DFT results

U-Mn-Al compound UMn2Al10 [Cmcm, orthorhombic]; r2SCAN; energy of formation -0.2 eV/atom
rubidium radium tantalum oxide Rb2RaTa2O7 [I4/mmm, tetragonal]; r2SCAN; mean Bader basin volume (Rb) 24.5 Å³; mean Bader basin volume (Ra) 22.7 Å³; mean Bader basin volume (Ta) 9.3 Å³; mean Bader basin volume (O) 13.9 Å³
V-Mn-Pd compound VMn3Pd12 [P4/mmm, tetragonal]; r2SCAN; electrons per atom (filled shells, V 3d) 3.7; band centre from the Fermi level (filled shells, V 3d) -2.04 eV; electrons per atom (filled shells, Mn 3d) 5.4; band centre from the Fermi level (filled shells, Mn 3d) -2.90 eV; electrons per atom (filled shells, Pd 4d) 9.3; band centre from the Fermi level (filled shells, Pd 4d) -2.80 eV
copper vanadium oxide CuVO3 [Cm, monoclinic]; r2SCAN; mean electron mass 2.10 m_e